First-principles data

With r2SCAN+rVV10, we obtain for the 6-cation-layer unsupported (112) slab of anatase TiO₂ (space group I41/amd) (under -2% biaxial strain, clean surfaces) (remark: not checked against measurements) a mean effective coordination number CN_eff for cation plane 1 from the top surface and its counterpart from the bottom surface of 4.2, a mean effective coordination number CN_eff for cation plane 2 from the top surface and its counterpart from the bottom surface of 5.9 and a mean effective coordination number CN_eff for cation plane 3 from the top surface and its counterpart from the bottom surface of 6.0.

With HSE06 on r2SCAN geometries, we obtain for an H atom (neighbours Ga at 1.63 Å (which has 3 O), Zn at 1.83 Å (4 O); nearest O at 2.58 and 2.66 Å) at an O vacancy holding two H (charge +2; as one H on metal and a hydroxyl; the missing O was bonded to 1 In, 1 Ga and 1 Zn; nearest metals Zn at 1.9 Å, Ga at 2.0 Å, In at 2.5 Å, Ga at 2.7 Å and Ga at 3.1 Å) in amorphous form of InGaZnO₄ (remark: such values missed their lab check, which had only other elements; a learned potential made the glass) a nuclear quadrupole coupling constant C_Q of ²H of 0.056 MHz and a quadrupole asymmetry parameter η of 0.55.